Computed values

Q: What does harmonic transition-state theory on RPBE//rev-vdW-DF2 give for the SiCl₃F* → SiCl₃* + F* step on ZrSi₂(021) with Si termination and axes c < a < b (remark: a lower path, on which other bonds change too, may exist; DFT didn't follow the whole path)?
A: The log10 k_b (s⁻¹ per site, unit coverages) at 300 °C is -2.6 and the common logarithm of the reaction probability per molecule striking the surface from the gas at 300 °C is -16.4.